{"compound": "In5Al2As7", "space_group": "R3m", "method": "r2SCAN", "mean electron mass [m_e]": 0.04}